Simulation summary

According to EAM (force field), Al3CuCo (P3m1) has a compression modulus of 90 GPa. According to r2SCAN meta-GGA, B2 cobalt monoaluminide has an electrical resistivity at 300 K of 3.5 μΩ-cm. Measurements on it find a resistivity of 16.6 μΩ cm.